First-principles data

GGA-PBEsol predicts that trigonal Te in P3_121 has a calculated smallest direct gap of 0.168 eV. In experiments on it, the band gap is 0.34 eV (crystalline Te).
GGA-PBEsol predicts that B4SbP3 in P-43m has a Poisson's ratio (Hill average) of 0.155, a Vickers hardness (empirical estimate) of 20.07 GPa, a longitudinal speed of sound in a polycrystal of 8.870 km/s, a transverse speed of sound in a polycrystal of 5.669 km/s and an elastic Debye temperature of 789.9 K.
GGA-PBE gives Ni2PtFe in Pmma (ε_[100] = +2.4%, uniaxial) a calculated band gap of 0.0 eV.
PBEsol0 predicts that BaSrHf2O6 in P4/mmm has a calculated smallest direct gap of 5.855 eV.
r²SCAN gives Co3PdGeSi3 in Pm a volume of 13 Å³/atom.
GGA-PBEsol predicts that a 2D sheet of ZrSeTe (uniaxial ΔL/L_0 = +1% along the in-plane direction orthogonal to a shortest lattice vector) has a mean distance to the nearest neighbour of 2.735 Å, a height between the outermost atoms of 3.366 Å, a shortest distance from Te to its first shell of neighbours of 2.897 Å, a longest distance from Te to its first shell of neighbours of 2.903 Å and a transverse strain in the plane of -0.175 %.
SCAN gives chalcopyrite BeGeP2 (ε_[001] = -1.5%, uniaxial) a volume of 17 Å³/atom.
MACE-MPA-0 (machine-learned potential) predicts that Ni5Fe3Mn2 in P2/m (biaxially strained by +3% in the (001) plane) has an energy relative to the unstrained cell of 14.41 meV/atom and a mean in-plane stress, positive in tension of 5.916 GPa.
revTPSS gives zeta-Fe2N-type W2C a density of states within about 0.4 eV of the Fermi level of 0.475 states/eV per atom and an energy relative to the P-31m structure of -17.94 meV/atom.
PET-OMat-S+D3(BJ) (machine-learned potential) gives S in P3_121 a lowest optical phonon at the zone centre (negative if imaginary) of 136.5 cm⁻¹.
LDA predicts that a 2D sheet of ReMoTe4 (uniaxial strain of +2.4% parallel to the shortest primitive vector) has a density of states within about 0.2 eV of the Fermi level of 0.394 states/eV per atom.
r²SCAN predicts that NbYO4 in P2_1/c (biaxially strained by -1.2% in the (001) plane) has an energy relative to the unstrained cell of 3.747 meV/atom and a mean in-plane stress, positive in tension of -3.591 GPa.